formula & space group & functional & electronic mean free path ℓ at T = 300 K [nm] \\
\hline
Zr$_2$NH & P3m1 & phonons alone in PBEsol, at 300 K & 12.4 \\
ZrNbAlC & P$\bar{6}$m2 & phonons alone in PBEsol, at 300 K & 6.3 \\
InTiS2 & R-3m & phonons alone in r2SCAN, at 300 K & 2.8 \\
Nb$_2$BeBP & P$\bar{6}$m2 & phonons alone in PBEsol, at 300 K & 13.7 \\
zirconium silicon selenide (ZrSiSe) & P4/nmm & phonons alone in PBEsol, at 300 K & 26.8 \\
PdCd & P4/mmm & phonons alone in r2SCAN, at 300 K & 37.6 \\
La$_3$SnO & Pm$\bar{3}$m & phonons alone in r2SCAN, at 300 K & 2.7 \\
half-Heusler MgCuBi & - & phonons alone in PBEsol, at 300 K & 19.3 \\
SrZnGe & P6$_3$/mmc & phonons alone in PBEsol, at 300 K & 10.3 \\
NaMgIn$_2$ & P4/mmm & phonons alone in PBEsol, at 300 K & 13.0 \\
LiPt2 & Fd-3m & phonons alone in PBEsol, at 300 K & 9.0 \\
ScZnGa2 & P4/mmm & phonons alone in PBEsol, at 300 K & 15.0 \\
Li$_2$Ag$_5$In & P4/mmm & phonons alone in PBEsol, at 300 K & 20.3 \\
Pd$_4$PtInP & P4/mmm & phonons alone in PBEsol, at 300 K & 25.1 \\
delta-titanium hydride & - & phonons alone in PBEsol, at 300 K & 2.4 \\
ThPd$_2$Ge$_2$ & I4/mmm & phonons alone in PBEsol, at 300 K & 6.4 \\
Sr$_2$PtH$_6$ & Fm$\bar{3}$m & phonons alone in PBEsol, at 300 K & 3.4 \\
MgAg7 & I4/mmm & phonons alone in PBEsol, at 300 K & 34.4 \\
Sc3AlN & Pm-3m & phonons alone in r2SCAN, at 300 K & 8.8 \\
BaAu$_2$ & P6/mmm & phonons alone in r2SCAN, at 300 K & 13.6 \\
Sc2BeB2C & P-6m2 & phonons alone in PBEsol, at 300 K & 11.0 \\